| compound | case | functional | remark | result |
|---|---|---|---|---|
| Al(N(CH3)2)2I* → Al(N(CH3)2)I* + N(CH3)2* on the Al/Sc-terminated Al3Sc(111) surface | - | rev-vdW-DF2 | - | transition-state Al–N bond length for the bond being broken 2.77 Å; imaginary frequency of the transition state (magnitude, rigid slab) 112 cm-1; net atomic Bader charges summed over the adsorbate in the transition state -1.27 e; E_ZPE(TS) − E_ZPE(IS) -0.06 eV |
| reaction Al(Me-amd)* → Al* + Me-amd* on Al/Ir-terminated IrAl(110) | Me-amd: N,N'-dimethylacetamidinate | rev-vdW-DF2 | the saddle has no imaginary mode on a rigid slab; DFT didn't follow the whole path | transition-state Al–N bond length for the bond being broken 1.93 Å; net atomic Bader charges summed over the adsorbate in the transition state 0.91 e; E_ZPE(TS) − E_ZPE(IS) -0.03 eV |
| reaction Al(N(CH3)2)2(iPr-amd)* → Al(N(CH3)2)(iPr-amd)* + N(CH3)2* on Al-terminated θ-CuAl2(001) | iPr-amd: N,N'-diisopropylacetamidinate | rev-vdW-DF2 | - | transition-state Al–N bond length for the bond being broken 2.69 Å; imaginary frequency of the transition state (magnitude, rigid slab) 71 cm-1; E_ZPE(TS) − E_ZPE(IS) -0.05 eV |
| reaction Al(N(CH3)2)F2* → AlF2* + N(CH3)2* on Al/Ni-terminated NiAl(110) | - | rev-vdW-DF2 | - | transition-state Al–N bond length for the bond being broken 3.07 Å; imaginary frequency of the transition state (magnitude, rigid slab) 57 cm-1; net atomic Bader charges summed over the adsorbate in the transition state -0.52 e; E_ZPE(TS) − E_ZPE(IS) -0.06 eV |
| reaction Al(CH3CH(CH2)CH3)2(N(CH3)2)* → Al(CH3CH(CH2)CH3)2* + N(CH3)2* on Al-terminated Al3Ti(110) | - | rev-vdW-DF2 | - | transition-state Al–N bond length for the bond being broken 3.33 Å; imaginary frequency of the transition state (magnitude, rigid slab) 117 cm-1; net atomic Bader charges summed over the adsorbate in the transition state -0.88 e; E_ZPE(TS) − E_ZPE(IS) -0.05 eV |
| reaction Al(iPr-amd)Cl* → AlCl* + iPr-amd* on Al/Co-terminated CoAl(110) | iPr-amd: N,N'-diisopropylacetamidinate | rev-vdW-DF2 | - | transition-state Al–N bond length for the bond being broken 2.63 Å; imaginary frequency of the transition state (magnitude, rigid slab) 147 cm-1; net atomic Bader charges summed over the adsorbate in the transition state 0.00 e; E_ZPE(TS) − E_ZPE(IS) -0.04 eV |
| the reaction Al(CH3CH(CH2)CH3)2(N(CH3)2)* → Al(CH3CH(CH2)CH3)2* + N(CH3)2* on Al-terminated Al3Ta(110) | - | rev-vdW-DF2 | - | transition-state Al–N bond length for the bond being broken 3.01 Å; imaginary frequency of the transition state (magnitude, rigid slab) 163 cm-1; net atomic Bader charges summed over the adsorbate in the transition state -1.21 e; E_ZPE(TS) − E_ZPE(IS) -0.04 eV |
| reaction Al(CH3CH(CH3)O)(N(CH3)2)* → Al(CH3CH(CH3)O)* + N(CH3)2* on Al-terminated γ-TiAl(110) | - | rev-vdW-DF2 | - | transition-state Al–N bond length for the bond being broken 3.28 Å; imaginary frequency of the transition state (magnitude, rigid slab) 83 cm-1; net atomic Bader charges summed over the adsorbate in the transition state -0.97 e; E_ZPE(TS) − E_ZPE(IS) -0.05 eV |